Simulation summary

[r²SCAN] Cs₂PaF₇ (No. 15), Liᵢ⁰, supercell size: 40 atoms, reference: pure elements (remark: doubtful: it includes the strain energy of another functional's geometry): formation energy = -1.19 eV
[PBEsol] AlSCl, Cl_{S}⁰ in a sheet, supercell size: 36 atoms, reference: pure elements: formation energy = 2.09 eV
[MACE-MPA-0 (machine-learned potential)] Cd₂HgZn₂S₅ (No. 8), Hg_{Zn}⁰ (site 2 of 2), supercell size: 30 atoms, reference: pure elements: formation energy = 1.37 eV
[BEEF-vdW] Mg₃RuRh₂Sn₃ (No. 189), V_{Mg}⁰, supercell size: 27 atoms, reference: pure elements (remark: doubtful: it includes the strain energy of another functional's geometry): formation energy = 1.53 eV